Calculated properties

When gaseous Fe(CO)3(OH2) (name: aquatricarbonyliron) is calculated with ωB97M-V//ωB97X-D3(BJ) (remark: not checked against measurements; the double hybrid and the other functionals disagree; a ground state's spin is unsure), the adiabatic electron affinity (AEA) with the anion as a loose complex of fragments is 0.92 eV and the negative-ion vertical detachment energy (ion made up of loosely held fragments) is 2.31 eV.

When an In atom (bonded to 6 O at 2.06 to 2.42 Å) in a-In–Ga–Zn–O with cation ratio In:Ga:Zn = 2:1:1 (defect-free, quenched sample 4) is calculated with LAK on r2SCAN geometries (remark: such values missed their lab check, which had only other elements; a learned potential made the glass), the indium-115 quadrupolar coupling C_Q is -275 MHz.

When the aqueous cleavage of the Si-C bond of SiF3-CH3 (a cluster model of a low-k organosilicate) by water (no further explicit waters, etchant at 1 mol/L, direct path with no adduct) is calculated with ωB97M-V/C-PCM//B3LYP-D4 (remark: this method missed its lab check; the change with temperature is unreliable), the log10 of the Eyring rate constant per bond (s⁻¹) in pure water at 80 °C is -16.8 and the log10 of the Eyring rate constant per bond (s⁻¹) in pure water at 160 °C is -12.2.

When an O atom (neighbours Ga at 1.88 Å (which has 5 O), Zn at 1.96 Å (4 O), Zn at 2.02 Å (4 O), In at 2.23 Å (6 O)) in amorphous InGaZnO4 (cooled at 3 K/ps) (defect-free, quenched sample 1) is calculated with r2SCAN ΔSCF (remark: not checked against measurements; a learned potential made the glass), the ΔEB(O 1s) with respect to the pristine-film O average is 0.47 eV.

When an inhibitor layer of ethanol (bound by EtOH + OH* → C2H5O* + H2O) on amorphous Al2O3 surface with an OH density of 7.2 nm⁻² (1.11 nm² cell) is calculated with HSE06-D3(BJ)//r2SCAN+rVV10 (remark: r2SCAN+rVV10 missed its lab check on layers' densities and losses; one patch of a glass that a learned potential made; the slab has a lower form), the reaction energy per additional molecule on increasing the coverage from 0 to 0.9 nm⁻² is -0.25 eV, the reaction energy per additional molecule on increasing the coverage from 0.9 to 1.8 nm⁻² is -0.18 eV, the reaction energy per additional molecule on increasing the coverage from 1.8 to 2.7 nm⁻² is -0.17 eV, the reaction energy per additional molecule on increasing the coverage from 2.7 to 3.6 nm⁻² is -0.17 eV, the reaction energy per additional molecule on increasing the coverage from 3.6 to 4.5 nm⁻² is 0.01 eV and the reaction energy per additional molecule on increasing the coverage from 4.5 to 5.4 nm⁻² is 0.18 eV.

When a C atom (in C10H23MoN3; bonded to 2 H and N) of the adsorbed product of the step O-Mo(NtBu)2(NMe2)* + O → O-Mo(NtBu)2(NMeCH2)* + OH (earlier: Mo(NtBu)2(NMe2)2 binds at O-H and loses NMe2 as HNMe2) on silanol-terminated SiO2 (α-cristobalite, (101) face) with 4.9 single ≡Si–OH sites per nm² (coverage 0.61 per nm²) is calculated with r2SCAN ΔSCF on r2SCAN+rVV10 geometries (remark: not checked against measurements; the product may have lower forms), the initial-state part of the C 1s shift (relative to C bonded to 3 H and N in gaseous Mo(NtBu)2(NMe2)2) is 2.03 eV.

When a parallel bilayer of WSe2 midway between AbA BcB and AbA CaC stacking (under a vertical pressure of 0.5 GPa, sites lettered from the bottom, anions in capitals) is calculated with DFT (LDA) (remark: not checked against measurements), the GSFE (enthalpy) w.r.t. AbA BcB stacking is 22.56 meV per unit cell and the van der Waals gap (distance between facing atomic planes) is 3.152 Å.

When Pbcn HfO2 doped with Mo on 12.5% of cation sites, charge-compensated by vacancies on 6.25% of cation sites (stress-free, one quasi-random Hf26Mo4O64 cell) is calculated with DFT-r2SCAN (remark: not checked against measurements), the energy referenced to the polar Pca21 structure is -24.4 meV per formula unit.

When the ligand transfer O* + SF4 → O-SF3* + F*, which hands F to a top Hf atom (originally bonded to 6 O) on bare monoclinic HfO2(-111) (1.31 nm² cell) is calculated with ωB97M-V//r2SCAN+rVV10 (remark: not checked against measurements), the energy change from the separated reactants to the product is -1.91 eV and the energy of reaction at the most stable site found, referenced to the separated reactants is -2.01 eV.

We ran ωB97M-V//ωB97X-D3(BJ) on the Si2H5 + Cl⁺ dissociation channel of isolated Si2H5Cl⁺ (parent molecule: chlorodisilane) (remark: not checked against measurements) and found that its reaction energy for dissociation at 0 K is 8.02 eV.

We ran rev-vdW-DF2//r2SCAN+rVV10 on the etch step *RuOCl2 + *Cl → RuOCl3(g) (the Ru is an adatom, and takes Cl from the terrace) on Ru(0001) + 1.0 Cl nm⁻² (terrace) (1.01 nm² cell) (remark: not checked against measurements) and found that its reaction energy to the adsorbed product in its most stable configuration found is 0.21 eV.

We ran B2GP-PLYP-D3(BJ)//ωB97X-D3(BJ) on the gas-phase ion-pair formation e⁻ + GeMe2(SiH3) → GeMe2⁺ + SiH3⁻ + e⁻ (remark: not checked against measurements) and found that its thermochemical threshold at 0 K is 8.52 eV.

We ran rev-vdW-DF2 on AlHCl2 adsorbed on the Co (0001) facet (remark: a bond is so stretched that an adsorbate may be little more than its pieces; some starts fell apart, so it may be short-lived) and found that its nearest-neighbour Al_ads–Co_surf distance is 2.34 Å, its nearest-neighbour Cl_ads–Co_surf distance is 2.33 Å, its internal Al-Cl bond length of the adsorbate is 2.30 Å and its internal Al-H bond length of the adsorbate is 1.58 Å.

We ran r2SCAN+rVV10 on a surface N atom (bonded to 2 H and Si, and to Si of the adsorbate; donating an H bond to N; level with the adsorbate-free surface's top heavy atom) beside the adsorbed product of the step N-H* + N-Si(SiCl3)Cl2* → (N)2Si(SiCl3)Cl* + HCl (earlier: Si2Cl6 binds at N-H and loses Cl as HCl; SiCl3 = trichlorosilyl) on NH2/NH-terminated β-Si3N4(0001) with 6.0 NH2 nm⁻² and 6.0 NH nm⁻² (coverage 0.67 per nm²) (remark: the product may have lower forms) and found that its shortest N–H bond length is 1.02 Å, its maximum N–H bond length is 1.03 Å, its d(N–Si) is 1.78 Å, its bond length between surface N and adsorbate Si is 2.07 Å and its hydrogen-bond distance from the donated H to the N acceptor is 1.88 Å.

We ran ωB97M-V//ωB97X-D3(BJ) on the vapor-phase reaction of (acetylacetonato)(1,5-cyclooctadiene)rhodium with SiH4 yielding RhH(SiH3)(acac)(cod) (acac: acetylacetonate, cod: 1,5-cyclooctadiene) (remark: this method missed its lab check on transition metals' reaction enthalpies; a species has a lower, rearranged form) and found that its ΔH of reaction at 298 K is 7.8 kJ mol⁻¹, its ΔG_rxn (100 °C, 1 bar) is 58.8 kJ mol⁻¹, its ΔG_rxn (200 °C, 1 bar) is 73.0 kJ mol⁻¹, its ΔG_rxn (300 °C, 1 bar) is 87.1 kJ mol⁻¹ and its ΔG_rxn (400 °C, 1 bar) is 101.0 kJ mol⁻¹.

When gaseous ReBr2 (name: rhenium dibromide) is calculated with ωB97M-V//ωB97X-D3(BJ) (remark: not checked against measurements), the ionization energy without geometry relaxation is 9.19 eV, the adiabatic ionisation potential (AIP) is 8.73 eV, the vertical first electron affinity is 2.47 eV, the adiabatic electron affinity is 2.49 eV and the anion vertical detachment energy is 2.51 eV.

We ran LAK on r2SCAN geometries on an O atom (bonded to 2 In and 1 Zn at 1.92 to 2.08 Å) in a-In–Ga–Zn–O with cation ratio In:Ga:Zn = 1:1:2 (defect-free, quenched sample 3) (remark: such values missed their lab check; a learned potential made the glass) and found that its ¹⁷O QCC (C_Q) is 4.32 MHz.

We ran ωB97M-V with measured sublimation enthalpies and rev-vdW-DF2's formation energy of the solid on the reaction Co(iPr-amd)2(g) + Al(C2H5)3(g) → CoAl(s) + 2 CH3CN(g) + 8 C2H4(g) + 2 HCN(g) + 9/2 H2(g) (iPr-amd: N,N'-diisopropylacetamidinate) (remark: this method missed its lab check) and found that its reaction enthalpy at 298 K is 10.01 eV.

We ran DFT-HSE06 on O-site N in amorphous In-Zn mixed oxide ([In]:[Zn] = 1:1) (at an O site originally bonded to In at 2.08 Å, In at 2.09 Å, In at 2.26 Å, In at 2.33 Å) (remark: a learned potential made the glass; not checked against measurements, and a related check on crystals missed; one site in one model; includes a lasting rearrangement of the glass) and found that its charge-state transition level (+1/-1) referenced to the VBM is 1.28 eV.

When an O atom (bonded to 2 In and 2 Zn; 2.85 Å from the defect) at an O vacancy holding two H (charge +2; as one H on metal and a hydroxyl; the missing O was bonded to 3 In and 1 Ga; nearest metals Ga at 1.8 Å, In at 2.3 Å, In at 2.5 Å, In at 2.5 Å and Ga at 3.6 Å) in a-In–Ga–Zn–O with cation ratio In:Ga:Zn = 2:1:2 is calculated with HSE06 on r2SCAN geometries (remark: such values missed their lab check; a learned potential made the glass; the sign means little, as η is near 1), the ¹⁷O QCC (C_Q) is 1.22 MHz.

When a free-standing 1.84 nm thick (111) film of CoSi2 (cobalt disilicide) (Fm-3m) (18 atomic layers, both faces Si-terminated and cut 0.77 Å above the next Co layer, with 8.2 O atoms/nm² adsorbed in an ordered layer on the top face, 300 K, current along [1-21]) is calculated with DFT-r2SCAN (remark: not checked against measurements), the ballistic Landauer conductance per width is 17.9 G₀/nm, the Sharvin conductance per unit cross section GSh/A is 0.755 ×10¹⁵ S/m², the ballistic conductance per area normalized to the bulk value is 0.930, the ratio of electrical conductivity to that of the bulk for a common constant relaxation time is 0.709 and the ballistic conductance normalized to the clean-film value in the same crystallographic direction is 0.928.

We ran harmonic transition-state theory on optB88-vdW//rev-vdW-DF2 on CNH* dissociation to CN* and H* on the Mo/N termination of β-Mo2N(001) (remark: the same calculation in rev-vdW-DF2 missed its lab check on barriers) and found that its log10 of the reverse rate constant in s⁻¹ at 300 °C, per site at unit coverages is 3.3.

We ran r2SCAN+rVV10 on wurtzite Ga0.75Sc0.25N with 12.5% La on the cation sublattice (stress-free, one quasi-random Ga30Sc12La6N48 cell) and found that its crystal volume per cation-sublattice site is 26.07 Å3, its c-to-a ratio is 1.559 and its ⟨u⟩ is 0.3897.

We ran scalar-relativistic MP2 on a free pair of neutral oxygen and potassium atoms (lowest electronic state found, relative to the separate atoms) (remark: not checked against measurements) and found that its energy relative to the separated atoms at R = 0.35 Å is 998.1 eV, its energy relative to the separated atoms at R = 0.4 Å is 726.8 eV, its energy relative to the separated atoms at R = 0.45 Å is 547.3 eV, its energy relative to the separated atoms at R = 0.5 Å is 418.0 eV, its energy relative to the separated atoms at R = 0.6 Å is 237.6 eV and its energy relative to the separated atoms at R = 0.7 Å is 132.6 eV.

We ran HSE06 (partly with r2SCAN force constants) + T-matrix and Boltzmann transport on substitutional lithium on the indium site in InP (indium monophosphide) (charge -2, no free-carrier scattering, 1e20 defects/cm³) (remark: the same calculation in r2SCAN missed its lab check on dopants that give free carriers; the defect's scattering is probably a little low; the change in the bonds probably reaches beyond the atoms calculated) and found that its mean inverse phonon lifetime at 0.5 THz from defect-induced force-constant changes alone is 0.059 ns⁻¹, its mean inverse phonon lifetime at 1 THz from defect-induced force-constant changes alone is 1.5 ns⁻¹, its mean inverse phonon lifetime at 1.5 THz from defect-induced force-constant changes alone is 22 ns⁻¹, its mean inverse phonon lifetime at 2 THz from defect-induced force-constant changes alone is 54 ns⁻¹ and its mean inverse phonon lifetime at 3 THz from defect-induced force-constant changes alone is 51 ns⁻¹.

When the reaction Ru(cymene)(chd) → Ru(cymene)* + chd* (with further changes of bonds; Ru(cymene)(chd) = (1,3-cyclohexadiene)(p-cymene)ruthenium) on bare (001) face of TiSi2 in the C54 structure (Strukturbericht notation) (1.57 nm² cell) is calculated with r2SCAN+rVV10 (remark: this method missed its lab check on barriers; a higher saddle may lie on the way; the adsorbed molecule has a nearly broken bond; the slab has a lower form), the reaction barrier from the adsorbed state is 0.73 eV.

We ran r2SCAN+rVV10 on rescaled rev-vdW-DF2 geometries on the Si adatom on the Al-terminated Al3Ta(110) surface (1.4 Si atoms/nm², most stable site) (remark: the same calculation in rev-vdW-DF2 missed its lab check on pure metals; metastable, as a structure with a displaced host atom lies lower) and found that its adsorption energy (Si taken from solid Si, negative if exothermic) is 0.65 eV.

When Al(CH3)3 adsorbed on Al-terminated RuAl(100) precovered with 22.3 Ru per nm² (1.07 nm² cell) is calculated with rev-vdW-DF2 (remark: the program warned about an electronic state; an adsorbed state may be short-lived; it may split as it lands; the layer is metastable), the net charge of the adsorbed species by Bader analysis is 0.70 e, the work function shift upon adsorption is -0.84 eV and the top harmonic vibrational frequency of the adsorbed species is 3021 cm-1.

We ran ωB97M-V//r2SCAN+rVV10 on the reaction O-H* + Hf(MeCp)2Me2 → O-Hf(MeCp)2Me* + CH4 (Hf(MeCp)2Me2 = dimethylbis(methylcyclopentadienyl)hafnium) on hydroxylated (-111) surface of monoclinic ZrO2, with 4.5 bridging OH groups per nm² (1.33 nm² cell) (remark: r2SCAN+rVV10 missed its lab check on barriers; a lower path may exist) and found that its reaction barrier from the adsorbed state is 0.69 eV and its saddle-point energy relative to the isolated reactants is -0.55 eV.

When the reaction O-H* + Ru(EtCp)2 → O-Ru(EtCp)* + EtCpH (Ru(EtCp)2 = bis(ethylcyclopentadienyl)ruthenium) at a full inhibitor layer of butylphosphonic acid (bound by BuPO3H2 + OH* → PC4H10O3* + H2O; 1.4 per nm²) on amorphous WO3, OH coverage 4.1 nm⁻² (native WOx model) (1.46 nm² cell) is calculated with r2SCAN+rVV10 (remark: not checked against measurements; from a constrained structure, not a true saddle; its electronic state is in doubt; one patch of a glass that a learned potential made), the reaction barrier from the adsorbed state is 1.16 eV.

When the gas-phase dissociative ionization e⁻ + Ti(CH2SiMe3)Cl3 → TiCl3 + CH2SiMe3⁺ (rearranged) + 2 e⁻ is calculated with ωB97M-V//ωB97X-D3(BJ) (remark: not checked against measurements), the thermochemical threshold at 0 K is 8.61 eV.

We ran DFT-r2SCAN on W (wolfram) (Im-3m) (in shear on (001) along [100], other stresses relaxed) and found that its smallest tungsten–tungsten separation at maximum stress between atoms that were neighbours at zero strain is 2.58 Å and its d_max(W–W) at peak stress over the neighbour pairs of the undeformed lattice is 3.38 Å.